non-crystalline SiO2 carrying 4.1 OH per nm² of surface, surface O atom (bonded to H and Si, and to Zn of the adsorbate; donating an H bond to O; 1.2 Å below the adsorbate-free surface's top heavy atom) beside the adsorbed product of the step O-H* + O-ZnMe* → (O)2Zn* + CH4 (earlier: ZnMe2 binds at O-H and loses Me as CH4), coverage = 0.69/nm2 | PBEsol ΔSCF on r²SCAN+rVV10 geometries (remark: its lab check passed, but had no case like this; one small patch, and a learned potential made the glass; the surface is metastable, as it has a lower form; the product may have lower forms) | O 1s BE (vs. E_vac of the adsorbate-free surface, one-point calibration to experiment) 538.56 eV | O 1s relative binding energy (substrate line set to zero) 0.40 eV